bare W(110) versus amorphous Si3N4 with 4.3 NH2 and 4.3 NH per nm², initial uptake of tricarbonyl(cycloheptatriene)molybdenum after the inhibitor trimethoxy(propyl)silane (100 Pa; a full layer wherever it stays), precursor at 10 Pa / transition-state theory on r2SCAN+rVV10 (no better than guessing on published processes) (remark: this method missed its lab check on sticking probabilities; first steps on ideal surfaces, not a film's selectivity; one patch of a glass that a learned potential made; the slab has a lower form; this approach missed its lab check on selectivity) / log10 of the uptake rate on W(110) over that on Si3N4 (150 °C): 3.9